compound	space group	case	functional	remark	heat of formation [eV atom⁻¹]	experiment
GaSe0.25Te0.75	P63/mmc	substitutionally disordered alloy	r²SCAN+rVV10	-	-0.47	-
Sc5Ti3N8	R-3m	-	r2SCAN	-	-2.09	-
Ag2HfF6	P-62m	-	r2SCAN	-	-2.80	-
GdV0.375Al0.625O3	Pnma	random alloy	r²SCAN+U	-	-3.49	-
Cd0.938Fe0.062Se	P63mc	random alloy	r²SCAN+rVV10	-	-0.69	-
Sn0.75Y0.25MgCu4	F-43m	substitutionally disordered alloy	r2SCAN	-	-0.13	-
Si2.611Te0.389N4	P63/m	random alloy	r2SCAN	The cell didn't keep the structure that is given, since its atoms moved up to 1.3 Å from their sites, so its values are those of a distorted form	-0.84	-
vanadium dioxide	P4/ncc	-	r²SCAN+U	-	-2.45	formation enthalpy = -717.56 kJ/mol (A (low-temperature), 298 K)
Zn0.75Mg0.25Te	P63mc	substitutionally disordered alloy	r²SCAN+rVV10	-	-0.64	-
tungsten dioxide	P42/mnm	-	r²SCAN+U	-	-1.99	WO2 (P21/c): formation enthalpy = -589.5 kJ/mol (298.15 K)
Mg8Ga	I4/mmm	-	r2SCAN	-	-0.02	-
Pb0.629Ge0.371Te	Fm-3m	random alloy	r²SCAN+rVV10	The cell didn't keep the structure that is given, since the atoms of one kind of site moved 0.13 Å together, so its values are those of a distorted form	-0.29	-
Ni21Ge2B6	Fm-3m	-	r2SCAN	-	-0.26	-
hexagonal titanium diboride	-	-	r2SCAN	-	-1.11	formation enthalpy = -77.4 kcal/mol (298 K, oxygen bomb calorimetry)
Zn0.244Pb0.756Se	Fm-3m	substitutionally disordered alloy	r²SCAN+rVV10	The cell didn't keep the structure that is given, since its atoms moved up to 1.0 Å from their sites, so its values are those of a distorted form	-0.61	-
CuGa0.25Al0.75Se2	I-42d	substitutionally disordered alloy	r2SCAN	-	-0.71	-
CuB0.5Al0.5Se2	I-42d	substitutionally disordered alloy	r2SCAN	-	-0.44	-
CuAl0.875Ga0.125S2	I-42d	random alloy	r2SCAN	-	-0.94	-
Ga0.104In0.896Se	P63/mmc	substitutionally disordered alloy	r²SCAN+rVV10	-	-0.65	-
Cu2Zn0.667Mg0.333SiSe4	Pmn21	random alloy	r2SCAN	-	-0.54	-
ZnSe0.964O0.036	F-43m	random alloy	r2SCAN	-	-0.86	-
Cr0.881Mo0.119Si2	P6222	substitutionally disordered alloy	r2SCAN	-	-0.26	-
Bi4Ge0.2Sn0.8Te7	P-3m1	substitutionally disordered alloy	r²SCAN+rVV10	-	-0.26	-
Cd2IBr3	C2/m	-	r²SCAN+rVV10	-	-0.95	-
Ca2LaRu	Cmcm	-	r²SCAN+rVV10	-	-0.09	-
Ta4SeS	P4mm	-	r²SCAN+rVV10	-	-0.61	-
TiV3O8	Cm	-	r2SCAN	-	-2.79	-
Ta1.5Cr1.5B4	Immm	substitutionally disordered alloy	r2SCAN	-	-0.54	-
CuGa0.75B0.25S2	I-42d	random alloy	r2SCAN	-	-0.62	-
Ta2V0.917Mg0.083O6	P42/mnm	substitutionally disordered alloy	r²SCAN+U	-	-3.05	-
CuAlTe0.75S1.25	I-42d	random alloy	r²SCAN+rVV10	-	-0.70	-
Be2GeSiN4	I-4	-	r2SCAN	-	-1.07	-